At the HSE06 level, monoclinic Nb$_2$AsP (#5) (remark: doubtful) shows a calculated gap between filled and empty levels of 0.297 eV.
According to PBE0-1/3, kesterite Cu$_2$ZnSnSe$_4$ (#82) has a calculated gap between filled and empty levels of 1.993 eV.
According to PBEsol+DMFT, Co4N (Pm-3m) has a largest lasting moment of a d shell in the paramagnet of 1.728 μB and a largest instantaneous moment of a d shell of 1.917 μB.
At the LDA level, the (010) orthorhombic BeZn$_2$S$_3$ surface (#44) (21.9 Å film) (remark: doubtful: it includes the strain energy of another functional's geometry) shows a surface energy of 0.7 J/m2.
At the r²SCAN level, the (11$\bar{2}$0) rhombohedral Fe$_2$CoNi$_4$ surface (#160) (4.9 Å film) shows a work function of 4.3 eV.
At the PBEsol level, Sc-site In (6-fold site) in rhombohedral Sc$_7$Cl$_{12}$ (#148) (1 in 14) shows a substitution energy of 2.4 eV.
At the SevenNet-l3i5 (machine-learned potential) level, trigonal CoAl$_3$ (#164) shows a bulk modulus of 109 GPa.
According to r2SCAN+D3(BJ), monoclinic LaTaO$_4$ (remark: doubtful: it includes the strain energy of another functional's geometry) has a formation energy of -3.5 eV/atom.
According to PBEsol, Cu substituting for V in D022 VPt3 (I4/mmm) (1 in 8) has a substitution energy of 1.5 eV.
At the PBEsol level, the (010) surface of PtPdSi2 (P21/m) (3.6 Å film) shows a work function of 5.0 eV.
At the r2SCAN+rVV10 level, the (100) tetragonal HfRhNiZn surface (#119) (10.1 Å film) shows a density of states within about 0.2 eV of the Fermi level of 0.523 states/eV per atom.
At the r²SCAN level, In-site Pb (site 2 of 2) in tetragonal In$_3$Ga$_2$AlSb$_6$ (#115) (1 in 6) shows a lattice constant a of 4.511 Å, a lattice constant c of 19.25 Å, a mean distance from the doped site to its 4 nearest neighbours of 2.954 Å and a change in volume per atom of 1.920 %.